Calculated properties

crystal; space group; case; experiment; functional; remark; energy of formation [eV per atom]
Ir₂Nb; P6/mmm, no. 191; -; -; MACE-MPA-0 (machine-learned potential); -; -0.30
PdZrSi; Pnma, no. 62; -; -; DFT (PBEsol); -; -1.09
CuPtBa₂Sb₂; P6̄m2, no. 187; -; -; MACE-MPA-0 (machine-learned potential); -; -0.83
Co2Pt5Ni3; C2/m; -; -; DFT (PBEsol); -; -0.09
Mg₅Be₂S₄Se₃; R3m, no. 160; -; -; DFT (PBEsol); -; -1.15
Cs₃SO₄F; P4̄3m, no. 215; -; -; r2SCAN meta-GGA; -; -2.22
Cu₈SF₆; R3̄, no. 148; -; -; r2SCAN meta-GGA; -; -1.00
BiKSTe; R3m, no. 160; R3m order with 50% unlike pairs; -; DFT-LDA; -; -0.80
MnPd2Al4; R-3m; -; -; HSE06 hybrid DFT; doubtful: it includes the strain energy of another functional's geometry; -0.66
YAg2Al2; I4/mmm; -; -; r²SCAN+SOC; -; -0.32
ZnCo₈Nb₃; P3m1, no. 156; -; -; PET-OMat-S (machine-learned potential); -; -0.14
CoAg3Sn4; P-3m1; -; -; DFT (PBEsol); -; -0.01
Zn₅SnTe₆; P3m1, no. 156; -; -; DFT (PBEsol); -; -0.31
AgC6F5; Cmcm; -; -; DFT-LDA; doubtful: it includes the strain energy of another functional's geometry; -0.68
Cu₄YCd; F4̄3m, no. 216; -; -; HSE06 hybrid DFT; -; -0.27
PtSe₂; P6₃/mmc, no. 194; -; -; HSE06 hybrid DFT; doubtful: it includes the strain energy of another functional's geometry; 0.03
ordered Co₂Si₀.₅Ge₀.₅; Pmc2₁, no. 26; -; -; DFT (PBEsol); -; -0.38
HgSnPb₂Te₄; R3̄m, no. 166; -; -; DFT (PBEsol); -; -0.25
Ag₂SrTe₂; C2/c, no. 15; -; -; HSE06 hybrid DFT; -; -0.83
WTi₂Zr; P4/mmm, no. 123; -; -; MS1; -; 0.05
MoTaSi₂C₄; P3m1, no. 156; -; -; DFT-LDA; doubtful: it includes the strain energy of another functional's geometry; 0.24
HfTi5Si4; P4/m; -; -; DFT (PBEsol); -; -0.83
Ti4AlC2S; P-6m2; -; -; PET-OMAD-S (machine-learned potential); -; -1.07
cubic spinel Mn₂MgO₄; Fd3̄m, no. 227; -; -; DFT-LDA; doubtful: it includes the strain energy of another functional's geometry; -2.10
SiS₂; P6₃/mmc, no. 194; -; SiS2 (Ibam): formation enthalpy -250.6 kJ/mol (298 K); RPA@r²SCAN; -; -0.28
Pd₈Pt₂Mn; C2/m, no. 12; spins ferromagnetic; -; DFT (PBEsol); -; -0.09
Al₃Ra₂BaSi₃H₃; R3, no. 146; -; -; rMS-RPBEl; -; -0.38
Co₃Ta; Pmmn, no. 59; -; -; DFT (PBEsol); -; -0.21
ScOF; Pmmn, no. 59; -; -; r²SCAN+D3(BJ); -; -4.07
NbMo₃Se₈; P6̄m2, no. 187; -; -; DFT-LDA; doubtful: it includes the strain energy of another functional's geometry; -0.75
La3Ag3Bi4; I-43d; -; -; MACE-MPA-0 (machine-learned potential); -; -0.66
ZrSeTe; P6₃mc, no. 186; -; -; TM; doubtful: it includes the strain energy of another functional's geometry; -1.16